DFT results

When a surface Ni atom (bonded to 4 Si, and to Ga of the adsorbate; 0.1 Å below the adsorbate-free surface's top heavy atom) beside reacted GaMe3 (split into CH3Ga (on Ni and Si) and 2 × CH3 (on Si)) on bare NiSi(010), in the setting Pnma, whose b is the shortest axis (coverage 0.89 per nm²) is calculated with r²SCAN+rVV10 (remark: the thin slab distorts; the surface is metastable, as it has a lower form; other products may be lower), the smallest bond length d(Ni–Si) is 2.23 Å, the longest Ni–Si bond length is 2.26 Å and the Ni–Ga(ads) bond length is 2.45 Å.